Calculated properties

- zeta-niobium(V) oxide, Zn_Nb, 1 out of 8: HSE calculated occupied-unoccupied gap 2.212 eV, total spin moment m_s of the cell 3 μB, largest local magnetic moment (spin contribution) 1.298 μB